First-principles data

According to r²SCAN, hexagonal Zr6ZnAs2 [#189] has an electrons per atom (filled shells, Zr 4d) of 3.2, a band centre from the Fermi level (filled shells, Zr 4d) of -1.50 eV, an electrons per atom (filled shells, Zn 3d) of 9.9, a band centre from the Fermi level (filled shells, Zn 3d) of -7.17 eV, an electrons per atom (filled shells, As 4s) of 1.5 and a band centre from the Fermi level (filled shells, As 4s) of -11.53 eV.